Simulation summary

amorphous Al2O3 with 7.2 OH per nm², reaction [CH3O3S]* + MoO2Cl2 → Cl* + [CH3O3S]MoO2Cl at a full inhibitor layer of methanesulfonic acid (bound by MeSO3H + OH* → CH3SO3* + H2O; 3.6 per nm²), less one molecule per cell,, 1.11 nm² cell / r²SCAN+rVV10 (remark: one patch of a glass that a learned potential made; the slab has a lower form) / Bader net atomic charge of the reacting Al at the saddle point 2.57 e / Bader net atomic charge of the reacting O at the saddle point -1.40 e / Bader net atomic charge of the reacting Mo at the saddle point 2.53 e / Bader net atomic charge of the reacting Cl at the saddle point -0.69 e